DFT results

Within DFT (PBEsol), monoclinic CsNaLiSb in P2$_1$/m is found to have an average of the 14 shortest interatomic distances from the Na site of 3.837 Å.